clean amorphous HfO<sub>2</sub> after addition of HCl at 7.5 nm⁻², recoil ejection of H2O from the surface, 0.671 eV recoil of H<sub>2</sub>O as a whole along the outward surface normal, no covalent bonds to the surface, O 0.14 Å below the highest atom, 1.19 nm² cell, 0 K, single trajectory by r²SCAN molecular dynamics (remark: may be off, as the trajectory didn't conserve energy well; a learned potential made the glass) -> restoring force on H<sub>2</sub>O at 20.8 fs 0.40 eV/Å, restoring force on H<sub>2</sub>O at 43.3 fs 0.29 eV/Å, restoring force on H<sub>2</sub>O at 71.8 fs 0.17 eV/Å, restoring force on H<sub>2</sub>O at 104.8 fs 0.04 eV/Å